{"compound": "Al₃Ge₂Mg₃Zn", "space_group": "P6̄2m, no. 189", "system": "(101̄0) face, 11.7 Å film", "method": "PET-OMat-S (machine-learned potential)", "E_surf [J m⁻²]": 0.70}
{"compound": "Pd₅Sn", "space_group": "C2/m, no. 12", "system": "(100) face, 8.3 Å film", "method": "PET-OMat-S (machine-learned potential)", "E_surf [J m⁻²]": 1.39}